DFT results

Within r²SCAN with semicore states, an O atom (bonded to 1 In and 2 Ga at 1.83 to 2.14 Å) in amorphous InGaZnO4 (cooled at 270 K/ps) (defect-free, quenched sample 5) (remark: such values missed their lab check; a learned potential made the glass) is found to have a quadrupole coupling C_Q of ¹⁷O of 6.52 MHz.
Within LAK on r²SCAN geometries, an O atom (bonded to 3 Ga; to 3 Ga and 1 Zn without the defect; 3.94 Å from the defect) at interstitial H (charge -1; as H on metal; nearest metals Zn at 1.9 Å, In at 1.9 Å, Ga at 2.6 Å, In at 2.8 Å and Zn at 2.8 Å) in amorphous 1:3:2 indium-gallium-zinc oxide (remark: such values missed their lab check; a learned potential made the glass; usually not the lowest form at this charge; includes a lasting rearrangement of the glass) is found to have a quadrupole coupling C_Q of ¹⁷O of 4.53 MHz.
An O atom (bonded to 3 In and 1 Ga; 3.79 Å from the defect) at an O vacancy holding two H (charge +2; as one H on metal and a hydroxyl; the missing O was bonded to 3 In and 1 Zn; nearest metals Zn at 1.8 Å, In at 2.1 Å, In at 2.4 Å, In at 2.4 Å and Ga at 3.8 Å) in amorphous 2:1:1 indium-gallium-zinc oxide was studied in LAK on r²SCAN geometries (remark: such values missed their lab check; a learned potential made the glass; the sign means little, as η is near 1), where its quadrupole coupling C_Q of ¹⁷O equals 1.26 MHz.
An O atom (bonded to 4 In at 2.17 to 2.40 Å) in amorphous 3:1:1 indium-gallium-zinc oxide (non-defective cell, melt-quench realization 3) was studied in HSE06 on r²SCAN geometries (remark: such values missed their lab check; a learned potential made the glass), where its quadrupole coupling C_Q of ¹⁷O equals 3.12 MHz.